{"compound": "amorphous SiO2 with 4.1 OH per nm²", "system": "reaction C5H9O2* + H2O → tBuCOOH + OH* at a full inhibitor layer of pivalic acid (bound by tBuCOOH + OH* → C5H9O2* + H2O; 2.8 per nm²), 1.45 nm² cell", "method": "r²SCAN+rVV10", "remark": "this method missed its lab check on layers' densities and losses; a higher saddle may lie on the way; one patch of a glass that a learned potential made; the slab has a lower form", "ΔE‡ (from the adsorbed state) [eV]": 0.78, "apparent activation energy relative to the separated reactants [eV]": 0.28}
{"compound": "the aqueous cleavage of the Ge-Si bond of Ge(SiH3)(OH)2-SiH3 (a cluster model of SiGe) by OH⁻", "system": "3 further explicit waters, etchant at 1 mol/L, associative path", "method": "ωB97M-V/C-PCM//B3LYP-D4", "remark": "this method missed its lab check", "ΔG_PC relative to isolated reactants (T = 25 °C) [kJ mol⁻¹]": -22.6}
{"compound": "SiH3CH2CHCH2* dissociation into CH2CHCH2* and SiH3* on the Co/Si-terminated CoSi(100) surface", "method": "optB88-vdW//rev-vdW-DF2", "remark": "the same calculation in rev-vdW-DF2 missed its lab check; it probably has a faster way to split", "activation barrier relative to the adsorbed reactant [eV]": 1.07, "transition-state energy relative to the gas-phase reactant [eV]": -1.02}
{"compound": "N occupying the oxygen site in underdense a-InGaZnO4 (ρ = 5.53 g cm⁻³)", "system": "O site with Zn–O bonds of 2.07 and 2.17 Å and In–O bonds of 2.09 and 2.15 Å before substitution", "method": "DD-PBE0", "remark": "a learned potential made the glass; not checked against measurements, and a related check on crystals missed; one site in one model", "reaction energy for filling the oxygen vacancy with ½N2 (charge state 0 → -1, Fermi level at the CBM, negative if favorable) [eV]": 0.30, "reaction energy for filling the oxygen vacancy with ½N2 (charge state +2 → -1, Fermi level at the CBM, negative if favorable) [eV]": -0.91}
{"compound": "bare alpha-Al2O3(0001)", "system": "top Al atom (originally bonded to 3 O) carrying 3 Cl and 1 CO (the surface has 3 H on its O atoms), surface unit cell of 1.37 nm²", "method": "r²SCAN+rVV10", "remark": "a state may be metastable", "Bader charge of the Al atom [e]": 2.53, "summed ligand Bader charge [e]": -2.54, "displacement of the Al atom away from the surface [Å]": 2.16, "bond length from the Al atom to its nearest bonded surface atom [Å]": 1.83, "number of unbroken bonds between the Al atom and the surface": 2}
{"compound": "*CO2 → *CO + *O on Ir(111) predosed with oxygen to 9.7 atoms nm⁻²", "system": "1.03 nm² surface supercell", "method": "harmonic transition-state theory on optB88-vdW//rev-vdW-DF2", "remark": "the same calculation in rev-vdW-DF2 missed its lab check on clean surfaces' barriers; the layer rearranges into a higher form than its reference, and a lower one may exist; the search may have missed a lower arrangement of the layer", "log10(k_1/s⁻¹), forward step, T = 200 °C": -10.0, "log10(k_1/s⁻¹), forward step, T = 300 °C": -6.4, "log10(k_1/s⁻¹), forward step, T = 400 °C": -3.9, "log10 of the site-normalized backward rate constant in s⁻¹ at unit coverages, 300 °C": 5.9, "log10 of the probability of reaction per impinging gas molecule at 300 °C, provided the layer does not block it": -18.0}
{"compound": "the gas-phase dissociation CHF2OCH3⁺ → CHF2⁺ + OCH3", "system": "parent molecule: difluoromethyl methyl ether", "method": "ωB97M-V//ωB97X-D3(BJ)", "remark": "not checked against measurements", "dissociation energy (T = 0 K) [eV]": 1.92}
{"compound": "scandium trialuminide", "space_group": "Pm-3m, no. 221", "system": "S bound to the Al vacancy, S with 8 Al and 4 Sc neighbors", "method": "r2SCAN", "remark": "not checked against measurements", "interstitial S–vacancy binding energy without zero-point correction (positive = attractive) [eV]": 2.96, "binding energy E_b between the vacancy and the S interstitial (zero-point vibrations included, positive if binding is favourable) [eV]": 2.96}
{"compound": "otherwise H-passivated Si(110) surface", "system": "reaction SiHCl3(g) → SiCl3* + H* (dissociative adsorption) at two bonded surface atoms (bare Si and bare Si), surface cell area 1.25 nm²", "method": "HSE06-D3(BJ)//r²SCAN+rVV10 with a CCSD(T) cluster correction", "remark": "not checked against measurements", "adsorption energy before reaction, E(adsorbed) − E(separated) [eV]": -0.45, "reaction energy ΔE, separated reactants → product [eV]": -2.32}
{"compound": "diamond (111) slab with every top-layer C capped by a single H", "system": "band of the bend of CH bonded to three C (mixed with the motion of the slab's own bonds; 10 modes per cell) at the reacting site before the step C-H* + MoO2Cl2 → C-MoO2Cl* + HCl, 0.9 nm² supercell", "method": "PBEsol", "intensity-weighted harmonic frequency ΣI_iω_i/ΣI_i [1/cm]": 1196}
{"compound": "Al(CH3CH(CH2)CH3)F* → AlF* + CH3CH(CH2)CH3* on the Al-terminated Al3Ta(110) surface", "method": "rev-vdW-DF2", "remark": "the saddle has no imaginary mode on a rigid slab", "transition-state Al–C bond length for the bond being broken [Å]": 4.16, "zero-point energy correction to the forward activation energy [eV]": -0.02}
{"compound": "β-Si3N4(0001) with surface densities of 6.0 nm⁻² for NH2 and 6.0 nm⁻² for NH", "system": "band of the umbrella of CH3 bonded to N (mixed with the antisymmetric deformation of CH3 bonded to Si; 2 modes per cell) at the reacting site after the step N-H* + SiMe3(NMe2) → N-SiMe2(NMe2)* + CH4, 1.5 nm² supercell", "method": "rev-vdW-DF2", "remark": "such values missed their lab check in r2SCAN+rVV10; the product may have lower forms", "intensity-weighted harmonic frequency ΣI_iω_i/ΣI_i [1/cm]": 1407}